Computed values

According to DFT-LDA, WHfS2Se2 (space group P3m1, No. 156) (constrained to the WMoS2Se2 lattice) has a density of states within about 0.2 eV of the Fermi level of 0.288 states/eV per atom. According to DFT (PBEsol), ZrTaC2 (space group P4/mmm, No. 123) has a density of states within about 0.2 eV of the Fermi level of 0.283 states/eV per atom and a mean Fermi velocity of 7.419 10⁵ m/s.